Calculated properties

DFT-LDA run on Zr2TiSnS8 in P2/m (remark: without LO-TO splitting) finished: maximum zone-center phonon frequency (no LO-TO splitting) = 363 1/cm
r2SCAN meta-GGA run on In2PAs in P-4m2, +2% uniaxial strain along [001] finished: frequency of the lowest Γ-point optical mode (negative values denote imaginary frequencies) = 60.91 1/cm
rVV10 run on AlTiI₆ in R3, #146 finished: magnetic moment per atom = 0.1 μ_B/atom
HSE06@PBE run on rhombohedral LaOF finished: calculated energy gap = 6.6 eV
DFT (PBE) run on B2 RuAl in Pm-3m (remark: without LO-TO splitting) finished: maximum zone-center phonon frequency (no LO-TO splitting) = 310 1/cm
DFT (PBEsol) run on Ti3Nb3Al2C4 in P-3m1, +3% biaxial strain in the (0001) plane finished: mean atomic volume = 13 Å3/atom
optB88-vdW run on WMoS2Te2 in P3m1 finished: formation energy from the elements = -0.6 eV atom⁻¹
DFT-LDA run on ordered HfSi₀.₅Ge₀.₅ in Pmmm, #47 finished: formation energy from the elements = -0.5 eV atom⁻¹
GFN1-xTB (tight binding) run on zinc-blende InAs in F4̄3m, #216, (110) in-plane biaxial strain of +2.25% finished: frequency of the lowest Γ-point optical mode (negative values denote imaginary frequencies) = 216.0 1/cm
MACE-MPA-0 (machine-learned potential) run on SnCdO2 in Cm, Cm order with 33% unlike pairs finished: ΔE relative to the Cm ordered structure (100% unlike pairs) = 70.32 meV atom⁻¹
DFT (PBE) run on cubic MoPbO₃ finished: electronic DOS in a window of about ±0.2 eV centered on the Fermi energy = 0.429 states/eV per atom
revPBE+D3(BJ) run on ordered Cs₀.₅K₀.₅Cl in Cmcm, #63 finished: formation energy from the elements = -2.1 eV atom⁻¹
MEAM (force field) run on Fe in I4/mmm, #139, -3% (100) biaxial strain, out-of-plane dimension fixed finished: strain energy = 33.59 meV atom⁻¹, ⟨σ∥⟩ (tension positive) = -15.81 GPa
HSE06@PBE run on zinc-blende ZnS in F4̄3m, #216, (001) in-plane biaxial strain of -1.2% finished: calculated energy gap = 3.2 eV; vs experiment: unstrained ZnS (β, F-43m): band gap = 3.6 eV (0 K)
r2SCAN+rVV10 run on InCa in I4/mmm, #139 finished: electronic DOS in a window of about ±0.4 eV centered on the Fermi energy = 0.390 states/eV per atom
DFT (PBEsol) run on Ge5SiN8 in R-3m (remark: without LO-TO splitting) finished: maximum zone-center phonon frequency (no LO-TO splitting) = 848 1/cm